Simulation summary

formula & space group & theory & bulk modulus B$_{0}$ [GPa] \\
\hline
Cs$_{2}$Nd$_{2}$SSe$_{3}$ & R$\bar{3}$m, rhombohedral & r2SCAN+rVV10 & 39 \\
BBa$_{2}$S$_{6}$ & P2$_{1}$/c, monoclinic & r2SCAN+rVV10 & 32 \\